Calculated properties

| Compound | Case | Theory | Remark | Result |
|---|---|---|---|---|
| reaction Mo(N(CH3)2)2* → Mo(CH3NCH2)(N(CH3)2)* + H* on Mo(110) | - | harmonic transition-state theory on r²SCAN+rVV10//rev-vdW-DF2 | the same calculation in rev-vdW-DF2 missed its lab check on barriers | log10 of the forward rate constant in s⁻¹ (200 °C) 5.3; log10 of the forward rate constant in s⁻¹ (300 °C) 6.5; log10 of the forward rate constant in s⁻¹ (400 °C) 7.4; log10 of the backward rate constant in s⁻¹ (300 °C, per site at unit coverages) -2.0 |
| detachment of CH₃CH from surface-bound Ru(CH₃CH), with both CH₃CH and Ru staying adsorbed, on Ru(0001) | - | harmonic transition-state theory on RPBE//rev-vdW-DF2 | - | log10 of the forward rate constant in s⁻¹ (200 °C) 8.8; log10 of the forward rate constant in s⁻¹ (300 °C) 9.5; log10 of the forward rate constant in s⁻¹ (400 °C) 10.0; log10 of the backward rate constant in s⁻¹ (300 °C, per site at unit coverages) 8.1 |
| hydrogen-assisted abstraction Rh(CH₂CHCH₂)₃* + H* → Rh(CH₂CHCH₂)₂* + CH₃CHCH₂* on Rh(111) precovered with 5.1 H per nm² | surface cell area 1.57 nm² | harmonic transition-state theory on optB88-vdW//rev-vdW-DF2 | the same calculation in rev-vdW-DF2 missed its lab check on clean surfaces' barriers; a lower path, on which other bonds change too, may exist; only an estimate, as no saddle converged; may be too fast, as any rise to the separated fragments isn't counted | log10 of the forward rate constant in s⁻¹ (200 °C, per site at unit coverages) 7.9; log10 of the forward rate constant in s⁻¹ (300 °C, per site at unit coverages) 8.8; log10 of the forward rate constant in s⁻¹ (400 °C, per site at unit coverages) 9.4 |
| the reaction CH3C(CH3)NCCH2* → CH3C(CH2)NCCH2* + H* on Si-terminated CoSi2(111) | - | harmonic transition-state theory on RPBE//rev-vdW-DF2 | - | log10 of the forward rate constant in s⁻¹ (200 °C) 4.3; log10 of the forward rate constant in s⁻¹ (300 °C) 5.6; log10 of the forward rate constant in s⁻¹ (400 °C) 6.6; log10 of the backward rate constant in s⁻¹ (300 °C, per site at unit coverages) 5.5 |
| surface reaction CH₂OH_ads → HCHO_ads + H_ads on NiAl(110), Al/Ni termination | - | harmonic transition-state theory on rev-vdW-DF2 | this method missed its lab check on barriers | log10 of the forward rate constant in s⁻¹ (200 °C) 9.2; log10 of the forward rate constant in s⁻¹ (300 °C) 9.8; log10 of the forward rate constant in s⁻¹ (400 °C) 10.3; log10 of the backward rate constant in s⁻¹ (300 °C, per site at unit coverages) 5.0 |
| cyclo[C(CH₃)CH₂CH₂CH₂CH]_ads → cyclo[C(CH₃)CH₂CH₂CHCH]_ads + H_ads at the platinum (111) surface | - | harmonic transition-state theory on RPBE//rev-vdW-DF2 | - | log10 of the forward rate constant in s⁻¹ (200 °C) 5.5; log10 of the forward rate constant in s⁻¹ (300 °C) 6.9; log10 of the forward rate constant in s⁻¹ (400 °C) 7.8; log10 of the backward rate constant in s⁻¹ (300 °C, per site at unit coverages) 5.0; log10 of the reaction probability per collision from the gas (300 °C) -11.8 |
| bond scission of adsorbed SiI₂CH₃ that gives CH₃* and SiI₂* on the Si-terminated (110) surface of Mo₃Si | - | harmonic transition-state theory on rev-vdW-DF2 | this method missed its lab check on barriers | log10 of the forward rate constant in s⁻¹ (200 °C) -2.8; log10 of the forward rate constant in s⁻¹ (300 °C) -0.1; log10 of the forward rate constant in s⁻¹ (400 °C) 1.8; log10 of the backward rate constant in s⁻¹ (300 °C, per site at unit coverages) 2.0 |
| *OSiO → *SiO + *O on t-WSi₂(112) (tetragonal phase, Si-terminated) | - | harmonic transition-state theory on r²SCAN+rVV10//rev-vdW-DF2 | the same calculation in rev-vdW-DF2 missed its lab check on barriers; the surface itself rearranges | log10 of the forward rate constant in s⁻¹ (200 °C) 2.8; log10 of the forward rate constant in s⁻¹ (300 °C) 4.6; log10 of the forward rate constant in s⁻¹ (400 °C) 5.9; log10 of the backward rate constant in s⁻¹ (300 °C, per site at unit coverages) 10.8 |